{"formula": "CH5PO", "sg": "C2/m", "xc": "HSE06+D3", "formation energy from the elements [eV/atom]": -0.31}